We ran r²SCAN on boron in an interstitial position in C-type Dy2O3 (remark: the spin is unsure; a lower state may be missing; this charge state isn't settled; 4f moments left out) and found that its m_loc(B), q = -2, PAW-sphere projection is 0.21 Bohr magnetons.